Task: estimate the DFT-r2SCAN result for B trapped at a vacancy of V in V2AlC (P6_3/mmc) (B coordinated by 3 C).
Answer: Bader charge of B 1.64 e and Bader volume of B 3.8 Å³